Simulation summary

crystal & symmetry & functional & result \\
\hline
TaNbAu & #11 & r²SCAN & 5d orbital population per Ta atom (occupied states) 4.0; occupied Ta 5d band centre relative to E$_F$ -2.10 eV; 4d orbital population per Nb atom (occupied states) 4.3; occupied Nb 4d band centre relative to E$_F$ -2.11 eV; 5d orbital population per Au atom (occupied states) 9.5; occupied Au 5d band centre relative to E$_F$ -5.41 eV \\
YCu4Ge2 & P42/mnm & r²SCAN & average QTAIM charge of Y 1.70 e; average QTAIM charge of Cu -0.07 e; average QTAIM charge of Ge -0.70 e \\